[DFT-HSE06] C40 chromium disilicide [P6_222, No. 180], Mo at the Cr position (MoCr), sublattice concentration 1/9: ΔE_sub = -1.09 eV
[DFT-r2SCAN] VAu6Cu [Pmmm, No. 47], Pt at the Cu position (Pt_Cu), sublattice concentration 1/4: ΔE_sub = 0.05 eV
[SOGGA] Mg5PdZn2 [Fmmm, No. 69], Cu at the Pd position (CuPd), sublattice concentration 1/4: ΔE_sub = 1.37 eV
[DFT-r2SCAN] LaTiNbO6 [C2, No. 5], S at the O position (SO) (site 2 of 6), sublattice concentration 1/24 (remark: doubtful: the cells may differ in a second way, such as a distortion that only some of them made, so their differences needn't come from the stated change): ΔE_sub = 3.30 eV